Within DFT-PBE, orthorhombic LaTaSe4 (No. 36) is found to have a formation energy per atom of -1.11 eV/atom. monoclinic Co2PtRuSi4 (No. 6) was studied in DFT-PBEsol, where its average distance from the Ru site to its 10 nearest neighbors equals 2.597 Å. hexagonal CaCuP (No. 194) (+3% [0001] uniaxial strain, lateral dimensions fixed) was studied in DFT (LDA), where its density of states N(E) averaged over approximately EF ± 0.2 eV equals 0.184 states/eV per atom. Within PET-OMat-S (machine-learned potential), orthorhombic Ba2PbSb2 (No. 36) is found to have a formation energy per atom of -0.77 eV/atom. tetragonal Ba3Sr3Pb2S2 (No. 115) was studied in DFT-PBEsol, where its volume per atom equals 39.2 Å³ per atom. Within DFT-PBEsol, tetragonal Th2Ag (No. 140) (constrained to the Th2Cu lattice) (remark: without LO-TO splitting) is found to have an ω_max(Γ) of 185 cm^-1. Within DFT (LDA), tetragonal Sr2PbNbO6 (No. 123) is found to have a density of states N(E) averaged over approximately EF ± 0.2 eV of 0.060 states/eV per atom. hexagonal Sc2ZnSiO6 (No. 187) was studied in RPBE, where its orientationally averaged effective hole mass (harmonic average) equals 1.045 mₑ. Within DFT-PBE, trigonal GaIn2N3 (No. 164) (constrained to the AlIn2N3 lattice) is found to have a bulk elastic modulus of 205 GPa. trigonal Al2AsP (No. 156) was studied in SevenNet-0 (machine-learned potential), where its wavenumber of the lowest-lying optical phonon at the Brillouin zone centre (negative if imaginary) equals 100.0 cm^-1. tetragonal Sc2CuGa8 (No. 123) was studied in PET-OMat-S (machine-learned potential), where its modulus of rigidity (Hill average) equals 30.72 GPa, its Hill Young's modulus EH equals 80.66 GPa, its C11 equals 114.5 GPa, its C12 equals 38.91 GPa, its C13 equals 55.33 GPa and its C33 equals 120.4 GPa. tetragonal lead zirconate titanate 50/50 (Pb2ZrTiO6) (No. 99) was studied in MACE-MPA-0 (machine-learned potential), where its volume per atom equals 14.7 Å³ per atom. Within PBE+U, Ca4GdGa2As6 (Pbam) is found to have a formation energy per atom of -0.97 eV/atom. trigonal Hg2Zn2S3Se (No. 156) was studied in Stillinger-Weber (force field), where its bulk elastic modulus equals 78 GPa. antifluorite dimagnesium silicide was studied in WC (remark: doubtful: the gap is so narrow that the bands may be crossed or inverted), where its calculated electronic band gap equals 0.13 eV. In the lab, Mg2Si (Fm-3m) shows a band gap of 0.77 eV (cubic). VWSi4 (Cmmm) (+1% uniaxial strain along [100]) was studied in DFT (r2SCAN), where its volume per atom equals 13.1 Å³ per atom.